DFT results

compound	symmetry	system	method	result
La<sub>3</sub>Pt<sub>4</sub>Ga<sub>4</sub>	Immm, orthorhombic	-	PET-MAD-S 1.6 (machine-learned potential)	shear modulus (VRH average) 16.34 GPa; modulus of elasticity (Hill average) 46.19 GPa; highest Γ-point phonon frequency of the simulation cell 210.0 1/cm; VRH Poisson's ratio 0.413; aggregate compressional wave velocity V<sub>P</sub> 3.256 km/s; polycrystalline transverse sound velocity 1.252 km/s
NaSrGaF<sub>6</sub>	P312, trigonal	point defect v<sub>F</sub><sup>0</sup>, 27-site supercell	MVS	total spin magnetic moment of the cell 1 Bohr magnetons; highest spin magnetic moment among all atomic sites 0.279 Bohr magnetons
BeZn2Te3	Imm2	(100) surface, 8.4 Å film	PBEsol+D3	computed direct band gap 2.224 eV
ZrTi4NbN6	P3m1	neutral O interstitial, 48-atom cell	r2SCAN meta-GGA	electronic DOS in a window of about ±0.4 eV centered on the Fermi energy 0.368 states/eV per atom